PBEsol run on isolated Pt atom adsorbed at the B-type ledge of Mg(0001) (triangular microfacet geometry) (remark: the same calculation in r2SCAN+rVV10 missed its lab check on barriers; the adatom is metastable, as it's lower once it enters or rearranges the surface) finished: activation energy for adatom hopping on the upper terrace = 0.254 eV, edge-diffusion activation barrier at the lower step edge (hop mechanism) = 0.512 eV, step-edge crossing barrier for a downward hop, referenced to the adatom at the upper edge = 0.716 eV, additional step-edge barrier for hopping down, taken as descent saddle energy minus terrace saddle energy = 0.462 eV
RPBE run on single In adatom at a close-packed step of Ir(100) (remark: the same calculation in r2SCAN+rVV10 missed its lab check on barriers) finished: activation energy for adatom hopping on the upper terrace = 0.431 eV, edge-diffusion activation barrier at the lower step edge (hop mechanism) = 0.359 eV, step-edge crossing barrier for a downward hop, referenced to the adatom at the upper edge = 0.619 eV, additional step-edge barrier for hopping down, taken as descent saddle energy minus terrace saddle energy = 0.217 eV
PBEsol run on isolated Ti atom adsorbed at the B-type ledge of Ru(0001) (triangular microfacet geometry) (remark: the same calculation in r2SCAN+rVV10 missed its lab check on barriers) finished: activation energy for adatom hopping on the upper terrace = 0.383 eV, edge-diffusion activation barrier at the lower step edge (hop mechanism) = 0.205 eV, step-edge crossing barrier for a downward hop, referenced to the adatom at the upper edge = 0.839 eV, additional step-edge barrier for hopping down, taken as descent saddle energy minus terrace saddle energy = 0.646 eV, energy barrier for an adatom at the upper step edge to descend by exchange with a step-edge atom = 0.676 eV, Ehrlich-Schwoebel (ES) barrier, exchange mechanism, as descent saddle minus terrace saddle = 0.483 eV
RPBE run on one Sb adatom at the A step of Cu(111), the step with a square microfacet (remark: the same calculation in r2SCAN+rVV10 missed its lab check on barriers) finished: activation energy for adatom hopping on the upper terrace = 0.048 eV, edge-diffusion activation barrier at the lower step edge (hop mechanism) = 0.322 eV, step-edge crossing barrier for a downward hop, referenced to the adatom at the upper edge = 0.596 eV, additional step-edge barrier for hopping down, taken as descent saddle energy minus terrace saddle energy = 0.424 eV, energy barrier for an adatom at the upper step edge to descend by exchange with a step-edge atom = 0.113 eV, Ehrlich-Schwoebel (ES) barrier, exchange mechanism, as descent saddle minus terrace saddle = -0.059 eV
r²SCAN+rVV10 run on isolated Fe atom adsorbed at the B-type ledge of Rh(111) (triangular microfacet geometry) (remark: this method missed its lab check on barriers; the slab's magnetism may be an artefact) finished: activation energy for adatom hopping on the upper terrace = 0.209 eV, edge-diffusion activation barrier at the lower step edge (hop mechanism) = 0.452 eV, step-edge crossing barrier for a downward hop, referenced to the adatom at the upper edge = 0.742 eV, additional step-edge barrier for hopping down, taken as descent saddle energy minus terrace saddle energy = 0.614 eV, energy barrier for an adatom at the upper step edge to descend by exchange with a step-edge atom = 0.367 eV, Ehrlich-Schwoebel (ES) barrier, exchange mechanism, as descent saddle minus terrace saddle = 0.239 eV
PBEsol run on isolated Pt atom adsorbed at the B-type ledge of Au(111) (triangular microfacet geometry) (remark: the same calculation in r2SCAN+rVV10 missed its lab check on barriers; the adatom is metastable, as it's lower once it enters or rearranges the surface) finished: activation energy for adatom hopping on the upper terrace = 0.129 eV, edge-diffusion activation barrier at the lower step edge (hop mechanism) = 0.660 eV, step-edge crossing barrier for a downward hop, referenced to the adatom at the upper edge = 0.774 eV, additional step-edge barrier for hopping down, taken as descent saddle energy minus terrace saddle energy = 0.402 eV, energy barrier for an adatom at the upper step edge to descend by exchange with a step-edge atom = 0.242 eV, Ehrlich-Schwoebel (ES) barrier, exchange mechanism, as descent saddle minus terrace saddle = -0.130 eV
RPBE run on single Pd adatom at a close-packed step of Ni(100) (remark: the same calculation in r2SCAN+rVV10 missed its lab check on barriers) finished: activation energy for adatom hopping on the upper terrace = 0.640 eV, edge-diffusion activation barrier at the lower step edge (hop mechanism) = 0.299 eV, step-edge crossing barrier for a downward hop, referenced to the adatom at the upper edge = 0.948 eV, additional step-edge barrier for hopping down, taken as descent saddle energy minus terrace saddle energy = 0.279 eV, energy barrier for an adatom at the upper step edge to descend by exchange with a step-edge atom = 0.911 eV, Ehrlich-Schwoebel (ES) barrier, exchange mechanism, as descent saddle minus terrace saddle = 0.241 eV
r²SCAN+rVV10 run on one Zr adatom at the A step of Al(111), the step with a square microfacet (remark: this method missed its lab check on barriers; the adatom is metastable, as it's lower once it enters or rearranges the surface) finished: activation energy for adatom hopping on the upper terrace = 0.146 eV, edge-diffusion activation barrier at the lower step edge (hop mechanism) = 0.304 eV, step-edge crossing barrier for a downward hop, referenced to the adatom at the upper edge = 1.323 eV, additional step-edge barrier for hopping down, taken as descent saddle energy minus terrace saddle energy = 1.177 eV, energy barrier for an adatom at the upper step edge to descend by exchange with a step-edge atom = 0.199 eV, Ehrlich-Schwoebel (ES) barrier, exchange mechanism, as descent saddle minus terrace saddle = 0.053 eV
RPBE run on isolated Mn atom adsorbed at the B-type ledge of Re(0001) (triangular microfacet geometry) (remark: the same calculation in r2SCAN+rVV10 missed its lab check on barriers) finished: activation energy for adatom hopping on the upper terrace = 0.086 eV, edge-diffusion activation barrier at the lower step edge (hop mechanism) = 0.187 eV, step-edge crossing barrier for a downward hop, referenced to the adatom at the upper edge = 0.357 eV, additional step-edge barrier for hopping down, taken as descent saddle energy minus terrace saddle energy = 0.457 eV
RPBE run on one Ag adatom at the A step of Os(0001), the step with a square microfacet (remark: the same calculation in r2SCAN+rVV10 missed its lab check on barriers) finished: activation energy for adatom hopping on the upper terrace = 0.083 eV, edge-diffusion activation barrier at the lower step edge (hop mechanism) = 0.296 eV, step-edge crossing barrier for a downward hop, referenced to the adatom at the upper edge = 0.110 eV, additional step-edge barrier for hopping down, taken as descent saddle energy minus terrace saddle energy = -0.037 eV
RPBE run on single Ir adatom at a close-packed step of V(110) (remark: the same calculation in r2SCAN+rVV10 missed its lab check on barriers; the program warned about an electronic state) finished: activation energy for adatom hopping on the upper terrace = 0.439 eV, additional step-edge barrier for hopping down, taken as descent saddle energy minus terrace saddle energy = 1.383 eV, Ehrlich-Schwoebel (ES) barrier, exchange mechanism, as descent saddle minus terrace saddle = 0.118 eV